Q: What does r2SCAN give for V5Ir (Cmmm)?
A: The electrons per atom (filled shells, V 3d) is 4.0, the band centre from the Fermi level (filled shells, V 3d) is -1.60 eV, the electrons per atom (filled shells, Ir 5d) is 7.9 and the band centre from the Fermi level (filled shells, Ir 5d) is -4.12 eV.

Q: What does r2SCAN+rVV10 give for triclinic C22H32Na2O16 (P-1, No. 2)?
A: The electrons per atom (filled shells, H 1s) is 0.5, the band centre from the valence band top (filled shells, H 1s) is -5.99 eV, the electrons per atom (filled shells, C 2p) is 2.7, the band centre from the valence band top (filled shells, C 2p) is -4.44 eV, the electrons per atom (filled shells, O 2p) is 4.9 and the band centre from the valence band top (filled shells, O 2p) is -3.32 eV.

Task: estimate the r2SCAN+rVV10 result for monoclinic (C6H8N4)Cl2 (C2/m, No. 12).
Answer: electrons per atom (filled shells, C 2p) 2.6, band centre from the valence band top (filled shells, C 2p) -5.68 eV, electrons per atom (filled shells, H 1s) 0.6, band centre from the valence band top (filled shells, H 1s) -7.39 eV, electrons per atom (filled shells, N 2p) 3.6 and band centre from the valence band top (filled shells, N 2p) -6.75 eV

Q: What does r2SCAN+rVV10 give for rhombohedral Na4BiSb3Te8 (R-3m, No. 166)?
A: The electrons per atom (filled shells, Bi 6s) is 2.0, the band centre from the valence band top (filled shells, Bi 6s) is -10.57 eV, the electrons per atom (filled shells, Bi 6p) is 2.5, the electrons per atom (filled shells, Sb 5s) is 2.0, the band centre from the valence band top (filled shells, Sb 5s) is -8.38 eV and the electrons per atom (filled shells, Sb 5p) is 2.6.

Task: estimate the r2SCAN result for orthorhombic intermetallic BaFe2Ga3 (Cmcm, No. 63).
Answer: electrons per atom (filled shells, Ga 4p) 2.6 and band centre from the Fermi level (filled shells, Ga 4p) -3.11 eV

Q: What does r2SCAN give for tetragonal lanthanum cobalt phosphide LaCoP2 (P4/nmm, No. 129)?
A: The electrons per atom (filled shells, La 5d) is 2.2, the electrons per atom (filled shells, La 4f) is 0.2, the band centre from the Fermi level (filled shells, La 4f) is -2.06 eV, the electrons per atom (filled shells, Co 3d) is 8.0, the band centre from the Fermi level (filled shells, Co 3d) is -2.20 eV and the electrons per atom (filled shells, P 3p) is 3.5.

Task: estimate the r2SCAN result for cubic Rb2CeTeO6 (Fm-3m, No. 225).
Answer: electrons per atom (filled shells, Rb 4p) 5.9, band centre from the valence band top (filled shells, Rb 4p) -8.38 eV, electrons per atom (filled shells, Ce 5d) 1.5, band centre from the valence band top (filled shells, Ce 5d) -2.91 eV, electrons per atom (filled shells, Ce 4f) 0.9 and band centre from the valence band top (filled shells, Ce 4f) -1.43 eV

Task: estimate the r2SCAN result for SrB2S4 (P21/c).
Answer: electrons per atom (filled shells, B 2p) 2.3, electrons per atom (filled shells, S 3p) 4.6 and band centre from the valence band top (filled shells, S 3p) -2.79 eV

Task: estimate the r2SCAN result for hexagonal Ti15Si9C (P6_3mc, No. 186).
Answer: electrons per atom (filled shells, Ti 3d) 3.0, band centre from the Fermi level (filled shells, Ti 3d) -1.72 eV, electrons per atom (filled shells, Si 3p) 3.2, band centre from the Fermi level (filled shells, Si 3p) -3.00 eV, electrons per atom (filled shells, C 2p) 3.4 and band centre from the Fermi level (filled shells, C 2p) -3.25 eV

Q: What does r2SCAN give for Cu2PtGa (F-43m)?
A: The electrons per atom (filled shells, Cu 3d) is 9.8, the band centre from the Fermi level (filled shells, Cu 3d) is -3.08 eV, the electrons per atom (filled shells, Pt 5d) is 9.1, the band centre from the Fermi level (filled shells, Pt 5d) is -3.87 eV, the electrons per atom (filled shells, Ga 4s) is 1.2 and the band centre from the Fermi level (filled shells, Ga 4s) is -7.73 eV.

Q: What does r2SCAN give for SrCuZnGe2 (I-4m2)?
A: The electrons per atom (filled shells, Ge 4p) is 3.7 and the band centre from the Fermi level (filled shells, Ge 4p) is -2.93 eV.

Task: estimate the r2SCAN result for rhombohedral titanium palladium carbide Ti2PdC (R-3m, No. 166).
Answer: electrons per atom (filled shells, Ti 3d) 2.8, band centre from the Fermi level (filled shells, Ti 3d) -2.55 eV, electrons per atom (filled shells, Pd 4d) 9.3, band centre from the Fermi level (filled shells, Pd 4d) -3.43 eV, electrons per atom (filled shells, C 2p) 3.3 and band centre from the Fermi level (filled shells, C 2p) -3.63 eV

Task: estimate the r2SCAN result for monoclinic intermetallic La8AuZn2 (C2/m, No. 12).
Answer: electrons per atom (filled shells, Zn 3d) 9.9 and band centre from the Fermi level (filled shells, Zn 3d) -7.06 eV

Q: What does r2SCAN give for orthorhombic intermetallic V3Mn (Cmcm, No. 63)?
A: The electrons per atom (filled shells, V 3d) is 4.0, the band centre from the Fermi level (filled shells, V 3d) is -1.45 eV, the electrons per atom (filled shells, Mn 3d) is 5.8 and the band centre from the Fermi level (filled shells, Mn 3d) is -2.24 eV.

Q: What does r2SCAN give for monoclinic intermetallic EuGa (C2/m, No. 12)?
A: The electrons per atom (filled shells, Eu 5d) is 1.6, the band centre from the Fermi level (filled shells, Eu 5d) is -2.12 eV, the electrons per atom (filled shells, Eu 4f) is 6.8, the band centre from the Fermi level (filled shells, Eu 4f) is -0.45 eV, the electrons per atom (filled shells, Ga 4s) is 1.1 and the band centre from the Fermi level (filled shells, Ga 4s) is -5.99 eV.

Q: What does r2SCAN give for rhombohedral intermetallic Sc2Au4ZnAl (R-3m, No. 166)?
A: The electrons per atom (filled shells, Al 3p) is 2.7 and the band centre from the Fermi level (filled shells, Al 3p) is -3.76 eV.